First-principles data

Calculations on the O-centered Hf₂O dangling bond near the monolayer WSe2–amorphous HfO2 interface after H addition (1.2 Å deep in a-HfO2, measured from interface 2) with r2SCAN+rVV10 (remark: one site in one model; shallow levels aren't counted; a lower structure may be missing) yield an equilibrium defect charge for any Fermi-level position within the band gap of monolayer WSe2 of 0.00 e.